Calculated properties

When an ordered alloy with Hf on 1 of 16 Cu sites in Cu (Fm-3m) (neutral Cu15Hf cell of symmetry Im-3m, in tension along [110], other stresses relaxed) is calculated with RPBE (remark: not checked against measurements; earlier instabilities weren't tested), the ideal strength in tension (first peak of the true stress vs. strain curve) is 3.22 GPa, the engineering tensile strain at peak stress is 6.2 % and the solute-induced relative change in the host's ideal strength in tension is -27.3 %.